low quartz (SiO<sub>2</sub>), sulfur at the oxygen position, charge +1, C1 symmetry, atom: the defect's S, with 2 Si as neighbours | r²SCAN | Si–S–Si valence angle 113 deg